Computed values

r2SCAN+rVV10 run on digallium pentatelluride (Ga2Te5) (C2/m) finished: mean on site force constant (Ga) = 120 N/m, mean on site force constant (Te) = 90 N/m